Calculated properties

* CuFeSb (space group P4/nmm), (100) surface, 7.7 Å film: HSE06 (remark: doubtful: it includes the strain energy of another functional's geometry) surface formation energy 1.01 J/m2
* Au2 Mg1 Sr1 Zn2 (11-20) (space group P-3m1, no. 164), 4.5 Å film: PET-OMAD-S (machine-learned potential) surface formation energy 0.89 J/m2
* Hg1 Si1 Te4 Tl2 (001) (space group I-42m, no. 121), 17.5 Å film: r2SCAN (remark: doubtful: it includes the strain energy of another functional's geometry) surface formation energy 0.56 J/m2
* Rh1 Sb1 Zn1 (110) (space group F-43m, no. 216), 12.8 Å film: r2SCAN surface formation energy 1.00 J/m2
* Fe1 Ga1 Mn2 (110) (space group F-43m, no. 216), 6.0 Å film: HISS (remark: doubtful: it includes the strain energy of another functional's geometry) surface formation energy 0.74 J/m2
* Ag5 Cu1 (010) (space group Amm2, no. 38), 7.0 Å film: r2SCAN surface formation energy 1.08 J/m2
* Mo2 Ru1 V3 (101) (space group P4/mmm, no. 123), 11.4 Å film: PBEsol surface formation energy 3.29 J/m2
* Ba1 Ca4 Sr2 (11-20) (space group P3m1, no. 156), 4.0 Å film: r2SCAN surface formation energy 0.45 J/m2